Simulation summary

CHNC(ads) → HCN(ads) + C(ads) on Mo(111) / r²SCAN+rVV10//rev-vdW-DF2 (remark: not checked against measurements) / reaction energy at infinite separation of the adsorbed species: -0.72 eV
Ca + La system (two neutral atoms in free space), lowest electronic state found / scalar-relativistic r²SCAN / E(HOMO) at a distance of 0.6 Å: -3.00 eV / E(HOMO) at a distance of 0.7 Å: -2.39 eV / E(HOMO) at a distance of 0.8 Å: -3.20 eV / E(HOMO) at a distance of 0.9 Å: -3.17 eV / E(HOMO) at a distance of 1 Å: -2.99 eV / E(HOMO) at a distance of 1.1 Å: -3.00 eV
α-quartz silicon dioxide, H_i-V_Si pair, charge 0, spin 1/2, about C1 symmetry, nucleus: Si with 4 O at 1.60 to 1.61 Å, 4.09 Å from the atom with the most spin / DD-PBE0 on HSE06 geometries / local spin population from Voronoi analysis: 0.000 electrons
reaction Ru(C6H6)* → Ru* + C6H6* on Ru/Si-terminated CsCl-type RuSi(110) / harmonic transition-state theory on rev-vdW-DF2 (remark: this method missed its lab check on barriers; only an estimate, as no saddle converged) / decadic logarithm of the forward rate coefficient in s⁻¹ at 200 °C: -6.4 / decadic logarithm of the forward rate coefficient in s⁻¹ at 300 °C: -2.9 / decadic logarithm of the forward rate coefficient in s⁻¹ at 400 °C: -0.5 / log10 of the reverse rate constant in s⁻¹ at 300 °C, per site at unit coverages: 11.7
GaAs(100)-(2×2), ending in As dimers with one H each, etch step *AsH + HCl(g) → Cl (on 2 Ga) + *AsH-H (HCl splitting its H-Cl bond), 1.28 nm² cell / r²SCAN+rVV10 (remark: not checked against measurements) / energy barrier from the adsorbed state: 0.89 eV / transition state energy with respect to the separated reactants: 0.56 eV / barrier height for the reverse reaction: 1.24 eV / effective barrier, defined as the largest rise from any state to a later state: 0.89 eV
gaseous Al(OAc), name: (acetato)aluminium / ωB97X-D3(BJ) / net atomic charge of aluminum in the Hirshfeld scheme: 0.24 e / Hirshfeld charge on the acetato ligand: -0.24 e
scandium and tantalum co-doped tetragonal-phase Hf0.5Zr0.5O2 (P42/nmc), at 12.5% and 12.5% of cation sites, respectively, stress-free, one quasi-random Hf12Zr12Sc4Ta4O64 cell / r²SCAN+rVV10 / average Z*_Born(Sc): 4.06 e / average Z*_Born(Hf): 5.32 e / average Z*_Born(Zr): 5.39 e / average Z*_Born(Ta): 6.18 e / average Z*_Born(O): -2.65 e
the reaction Rh(MeCp)* → Rh(cyclo[C(CH2)CHCHCHCH])* + H* on Rh(211) / optB88-vdW//rev-vdW-DF2 (remark: the same calculation in rev-vdW-DF2 missed its lab check) / forward barrier E_a,fwd, referenced to the adsorbed reactant: 0.62 eV
a 6-atom Mo cluster on bare tetragonal W2N(001), of the β-Mo2N type, lowest form found, unreacted with the surface / r²SCAN+rVV10 (remark: this method missed its lab check; rests on an intact structure that is metastable against reacting with the surface; the slab's magnetism may be an artefact; the surface is metastable, as it has a lower form) / cluster binding energy per atom vs. separated adatoms on the surface (positive = bound): 0.76 eV / detachment energy of one atom to an isolated adatom: 0.99 eV / per-atom energy with the bulk metal as zero: 1.05 eV / mean adsorption energy per atom relative to free atoms (positive = exothermic): 4.94 eV / fragmentation energy, N → 4 + 2 atoms, both fragments adsorbed: 1.47 eV / fragmentation energy, N → 3 + 3 atoms, both fragments adsorbed: 1.37 eV
near-interface C_Si in SiO2/4H-SiC (polar faces), 1.4 Å into the 4H-SiC from interface 2, the C face, (000-1), of 4H-SiC against SiO2, at a site bonded to 4 C / hybrid DFT (HSE06) (remark: one site in one model) / net spin polarization N↑ − N↓ in charge state -2: 0.00 Bohr magnetons / C–C bond length, the shortest bond of the C atom, in charge state -2: 1.642 Å / q_IAO(C), charge state -2: 0.10 e
an O vacancy holding two H in amorphous In-Ga-Zn oxide (In:Ga:Zn = 2:1:3), mean over sites / DD-PBE0 (remark: a learned potential made the glass; not checked against measurements; a larger cell would probably lower r2SCAN's barrier at some sites) / lowest single-step barrier from two metal-bound H atoms to one metal-bound H and a hydroxyl in charge state 0: 1.13 eV
CHCHC* → CHC* + CH* step on the Ni-terminated (100) facet of δ-Ni2Si, indexed with b < a < c / optB88-vdW//rev-vdW-DF2 (remark: not checked against measurements) / reaction energy at infinite separation of the adsorbed species: 1.05 eV
tetragonal BaCu8P4 in I4/m, #87, r2SCAN structure / LAK + Boltzmann transport with a constant relaxation time (remark: the same calculation in r2SCAN missed its lab check on Hall coefficients for a constant mean free path; so anisotropic that a polycrystal's value can lie far from the mean) / weak-field ordinary Hall coefficient at 295 K with the magnetic field along the a axis: 2.89 ×10⁻¹⁰ m³/C / ordinary part of the weak-field Hall coefficient at 295 K for H//c (R_H < 0 if electron-like): 10.0 ×10⁻¹⁰ m³/C / ordinary ⟨R_H⟩ (295 K, B → 0, orientation average): 5.26 ×10⁻¹⁰ m³/C
amorphous HfO2 on amorphous Al2O3, O atom (bonded to 3 Al at 1.79 to 2.19 Å and 1 Hf at 2.34 Å; 2.4 Å from the defect's centre; 1.5 Å into the amorphous Al2O3 from the interface) at an O vacancy (charge +2; 0.3 Å into the amorphous Al2O3 from the interface) in a stack / HSE06 ΔSCF (remark: atoms' shifts narrowly missed their lab check; one small model of the interface; includes a wider rearrangement of the stack; atoms move off their sites; the defect has rebonded away from its first site; the band offset between the layers probably has the wrong sign) / O 1s chemical shift from the average binding energy in the bulk-like region of the amorphous HfO2 in the absence of the defect: 1.60 eV
gaseous Ga(NMe2), name: (dimethylamido)gallium / binary-encounter-Bethe (BEB) theory on Hartree-Fock orbitals with an ωB97M-V threshold (remark: not checked against measurements) / total cross section for ionization by electron impact at 50 eV: 10.9 Å² / total cross section for ionization by electron impact at 70 eV: 11.4 Å² / total cross section for ionization by electron impact at 100 eV: 11.0 Å² / total cross section for ionization by electron impact at 200 eV: 8.79 Å² / total cross section for ionization by electron impact at 500 eV: 5.32 Å² / total cross section for ionization by electron impact at 1000 eV: 3.31 Å²
AlH3Cl* + TiCl3* ⟶ TiHCl3* + AlH2Cl* step at the Al-terminated γ-TiAl (110) slab / RPBE//rev-vdW-DF2 (remark: this method puts whole depositions too far uphill; a bond is so stretched that an adsorbate may be little more than its pieces; may include the slab's own magnetism) / reaction energy at infinite separation of the adsorbed species: -0.19 eV
clean TiN(100) surface, bis(ethylbenzene)molybdenum adsorbed on a full inhibitor layer of pyridine (bound by pyridine → C5H4N* + ½ H2; 4.5 per nm²), less one molecule per cell,, 1.78 nm² cell / transition-state theory on r²SCAN+rVV10 (remark: not checked against measurements; a structure isn't fully relaxed; with estimated vibrations) / log10 of the first-order rate constant for molecular desorption in s⁻¹ at 150 °C: 11.8
alpha-Al2O3 in R-3c, Os on Al's site, net spin 1 μB at charge 0 and 0 μB at charge -1 / HISS (remark: such values missed their lab check) / structural relaxation energy of the q = 0 state from the atomic positions of the q = -1 state: 1.19 eV / dimensionless Huang–Rhys coupling constant S for the defect relaxing in charge state 0 from its charge -1 geometry: 15 / accepting-mode phonon energy ħΩ for charge state 0, along the 0/-1 configuration coordinate: 68 meV / structural relaxation energy of the q = -1 state from the atomic positions of the q = 0 state: 1.15 eV / dimensionless Huang–Rhys coupling constant S for the defect relaxing in charge state -1 from its charge 0 geometry: 15 / accepting-mode phonon energy ħΩ for charge state -1, along the 0/-1 configuration coordinate: 66 meV
alpha-gallium(III) nitride, point defect Cu_i, charge +1, no free-carrier scattering, averaged over directions / r²SCAN + T-matrix and Boltzmann transport (remark: this method missed its lab check on dopants that give free carriers; the defect's scattering is probably a little low) / defect concentration n_d that lowers κ_L by 10% at 300 K: 4.8e+18 cm⁻³ / defect concentration n_d that lowers κ_L by 50% at 300 K: 7.5e+19 cm⁻³
single Zn atom on suspended h-BN monolayer with a tetravacancy centred on one N whose 6 edge atoms are each terminated by one H, at the transition state for passing through / r²SCAN+rVV10 / distance of the atom from the monolayer mid-plane: 0.00 Å / Bader effective charge of Zn, positive for electron loss: 0.10 e / Hirshfeld moment on Zn: 0.00 Bohr magnetons / total magnetic moment: 0 Bohr magnetons / shortest Zn–H interatomic distance: 2.15 Å / shortest Zn–N interatomic distance: 2.52 Å
freestanding (001)-oriented monoclinic ZrO2 (P21/c) thin film with a thickness of 8 cation layers, with 2 H2O taken up on each face per 27 Å² cell / r²SCAN+rVV10 (remark: not checked against measurements) / average Bader charge per cation in cation layer 1 from each surface, both sides averaged: 2.67 e / average Bader charge per cation in cation layer 2 from each surface, both sides averaged: 2.67 e / average Bader charge per cation in cation layer 3 from each surface, both sides averaged: 2.67 e / average Bader charge per cation in cation layer 4 from each surface, both sides averaged: 2.67 e
P substituting for Al at the Σ3 (112)[1-10] symmetric tilt grain boundary in RuAl with the CsCl structure, substituting for Al 1.4 Å from the boundary plane, one solute atom per 0.87 nm² / DFT (r2SCAN) (remark: not checked against measurements; the host has moments that may be an artifact) / solute segregation energy, referenced to a substitutional site in bulk RuAl (negative values favour segregation): 0.06 eV
Al(CH3)3* + WF6* → Al(CH3)3F* + WF5* on W(110) / optB88-vdW//rev-vdW-DF2 (remark: this method puts whole depositions too far uphill; an adsorbed state has a lower form, perhaps behind a barrier; a pose with a barely broken bond is lower) / reaction energy at infinite separation of the adsorbed species: -1.77 eV
a-InGaZnO4 at a low density of 5.24 g/cm³, O atom (bonded to 1 In and 2 Ga; 3.87 Å from the defect) at an O vacancy holding two H (charge +2; as one H on metal and a hydroxyl; the missing O was bonded to 2 In and 2 Zn; nearest metals Zn at 1.9 Å, Zn at 2.0 Å, In at 2.3 Å, In at 2.7 Å and Ga at 3.5 Å) / DFT (r2SCAN) (remark: such values missed their lab check; a learned potential made the glass) / C_Q (e²qQ/h) of ¹⁷O: 4.29 MHz / asymmetry parameter of the nuclear quadrupole interaction: 0.56